{"compound": "dissociation of adsorbed AlH2F into AlH2* and F* on Al-terminated ZrAl3(110) (D0₂₃ structure)", "method": "rev-vdW-DF2", "Al-F distance in the transition state (breaking bond) [Å]": 3.18, "magnitude of the transition state's imaginary frequency (rigid slab) [cm-1]": 73, "net Bader charge on the adsorbate in the transition state [e]": -1.47, "zero-point correction to the forward barrier [eV]": -0.02}
{"compound": "splitting of chemisorbed AlClF2 into adsorbed AlClF and a fluorine adatom on Al-terminated Ni2Al3(10-11)", "method": "rev-vdW-DF2", "Al-F distance in the transition state (breaking bond) [Å]": 3.55, "magnitude of the transition state's imaginary frequency (rigid slab) [cm-1]": 30, "net Bader charge on the adsorbate in the transition state [e]": -1.68, "zero-point correction to the forward barrier [eV]": -0.02}
{"compound": "AlHF(ads) → AlH(ads) + F(ads) on the Pt(111) surface", "method": "rev-vdW-DF2", "remark": "the saddle has no imaginary mode on a rigid slab", "Al-F distance in the transition state (breaking bond) [Å]": 4.33, "net Bader charge on the adsorbate in the transition state [e]": 0.84, "zero-point correction to the forward barrier [eV]": -0.02}